Simulation summary

compound & case & theory & remark & In, Ga and H hyperfine-induced ESR width (SD of the full spectrum about its centre) [mT] & residual In, Ga and H hyperfine-induced ESR width without the dominant nucleus (SD of the full spectrum about its centre) [mT] & normalized participation ratio of the spin density (~170-atom cell) \\
\hline
InGaZnO4 with an amorphous structure & O vacancy with one H 2.5 Å away (charge 0; as H on metal; the missing O was bonded to 2 In and 2 Zn; the metals nearest to the vacant site are In at 2.3 Å, Zn at 2.4 Å, Zn at 2.4 Å, In at 2.8 Å and Zn at 2.9 Å) & r²SCAN & not checked against measurements; a learned potential made the glass; it may ionize in a larger cell; this form is never the stable one in HSE06 & 538.6 & 51.7 & 0.060 \\